compound & symmetry & case & functional & result \\
\hline
Cu2 Hg1 S1 Se3 Si1 & #8 & fluorine atom occupying a sulfur lattice site & DFT-HSE06 & E(+/0) - E$_{VBM}$ 1.08 eV; E$_{CBM}$ - E(+/0) 0.00 eV \\
Hf1 N1 Ti2(010) surface & #65 & terminated by Ti over HfN & DFT-r2SCAN & outward displacement of the outermost Ti atoms relative to the slab centre -0.04 angstrom \\